rev-vdW-DF2 predicts that SiH3N(CH3)2 on Si-terminated Mo3Si(110) with 14.8 F atoms per nm² preadsorbed (1.35 nm² cell) (remark: the surface itself rearranges; the layer rearranges into a lower form than its reference; an adsorbed state may be short-lived; it may split as it lands; may include a further rebuilding of the surface) has a closest H(ads)–Mo(surf) contact of 2.04 angstrom, a r(C–N) within the adsorbate of 1.46 angstrom, a r(N–Si) within the adsorbate of 1.71 angstrom and a length of the longest Si-H bond within the adsorbed species of 1.62 angstrom.